DFT results

| formula | case | method | remark | result |
|---|---|---|---|---|
| Hf on Si's site near the interface of orthorhombic Hf0.5Zr0.5O2(100) on amorphous SiO2 | 2.1 Å into the amorphous SiO2 from interface 2, at a site bonded to 4 O | r2SCAN | one site in one model; includes a wider rearrangement of the stack; involves a charge at which the stack's own anions bond to each other; not converged with the cell's size; its depth differs with its charge; the same calculation in HSE06 missed its lab check | transition level above valence band of orthorhombic Hf0.5Zr0.5O2 (+2/0) 0.96 eV |
| an O vacancy near the interface of orthorhombic Hf0.5Zr0.5O2(100) on amorphous Al2O3 | 0.1 Å into the orthorhombic Hf0.5Zr0.5O2 from interface 2, at a site bonded to 1 Al + 1 Hf + 1 Zr | HSE06 | one site in one model; a metastable level; this method missed its lab check | transition level above valence band of orthorhombic Hf0.5Zr0.5O2 (+2/+1) 4.63 eV; transition level below conduction band of orthorhombic Hf0.5Zr0.5O2 (+2/+1) 0.94 eV; transition level above valence band of amorphous Al2O3 (+2/+1) 4.15 eV; transition level below conduction band of amorphous Al2O3 (+2/+1) 1.28 eV; transition level above valence band of orthorhombic Hf0.5Zr0.5O2 (+1/0) 3.96 eV; transition level below conduction band of orthorhombic Hf0.5Zr0.5O2 (+1/0) 1.61 eV |